| Crystal | Symmetry | Theory | Remark | ΔE_mix vs. F-43m HgS and F-43m ZnS [meV/atom] |
|---|---|---|---|---|
| cubic Zn₃HgS₄ | P-43m | r²SCAN+D3(BJ) | doubtful: it includes the strain energy of another functional's geometry | 17.33 |